Simulation summary

Hg2Zn2STe3 (Pmmm) | MACE-MPA-0 (machine-learned potential) | cell volume per atom: 25.8 Å³ per atom
TiSHCl (R3m) | rVV10 | cell volume per atom: 15.0 Å³ per atom
ScBiSe3 (P-1) | r2SCAN | cell volume per atom: 28.2 Å³ per atom
ZrHfSe2Te2 (P2/m), +1.5% uniaxial strain along [100] | rVV10 | cell volume per atom: 29.2 Å³ per atom